Computed values

crystal  space group  theory  result
tetragonal Y3In2Al  P4/mmm, no. 123  r2SCAN  hyperbolic window width 0.00 eV; avg. Im ε_inter for λ from 800 to 2500 nm 29
trigonal RbCuMn2Cl8  P-3, no. 147  r²SCAN+U+rVV10  valence band effective density of states N_v at room temperature 9.8e+19 cm^-3; spacing between the uppermost valence band and the next one of like spin 0.01 eV; energy distance to the opposite-spin VBM 0.50 eV
tetragonal Y5Zn4In  P4/mmm, no. 123  r2SCAN  avg. Im ε_inter for λ from 800 to 2500 nm 18
TiCoRuZn  P4mm  r2SCAN  avg. Im ε_inter for λ from 800 to 2500 nm 37